At the PBEsol level, VCa₃O₄ [Cmmm, orthorhombic] (remark: not the ground state) shows a V/N of 12.3 Å3/atom.